vdW-DF3-opt2 gives AgCa2C [Cmcm] a mean density of states in a window of roughly ±0.4 eV centred on EF of 0.683 states/eV per atom.

r2SCAN+D3(BJ) predicts that a neutral Se-on-Te antisite (site 7 of 7) in Zr3TiSeTe7 [P3m1] (36-atom cell) has a mean density of states in a window of roughly ±0.4 eV centred on EF of 0.381 states/eV per atom.